- amorphous Si3N4 with surface densities of 4.3 NH2 and 4.3 NH per nm², reaction N-H* + Ru(EtCp)2 → N-Ru(EtCp)* + EtCpH (Ru(EtCp)2 = bis(ethylcyclopentadienyl)ruthenium) at a full inhibitor layer of phenol (bound by phenol → C6H5O* + H*; 1.7 per nm²), less one molecule per cell,, 1.16 nm² slab cell, gas phase at 10 Pa: transition-state theory on HSE06-D3(BJ)//r²SCAN+rVV10 (remark: not checked against measurements; its edge-sharing tetrahedra may be unusually reactive; one patch of a glass that a learned potential made; the slab has a lower form; with estimated vibrations) Arrhenius activation energy of desorption of the gaseous product (250 °C) 1.19 eV, log10 of the rate constant of desorption of the gaseous product in s⁻¹ (250 °C) 6.9
- monoclinic HfO2(-111) hydroxylated to 2.3 OH/nm² at terminal sites and 2.3 OH/nm² at bridging sites, reaction Ru(EtCp)2 → Ru(EtCp)* + EtCp* (Ru(EtCp)2 = bis(ethylcyclopentadienyl)ruthenium), 1.31 nm² supercell: r²SCAN+rVV10 (remark: not checked against measurements) reaction energy (from the separated reactants to the adsorbed products, with the surface annealed) 0.63 eV